Simulation summary

Within DFT (r2SCAN), Be4P6N12Te (I-43m) is found to have a shear elastic modulus of 112 GPa and a Young's modulus of elasticity of 274 GPa.

TaRh2B (Pnma, No. 62) was studied in DFT (r2SCAN), where its shear elastic modulus equals 76 GPa and its Young's modulus of elasticity equals 210 GPa.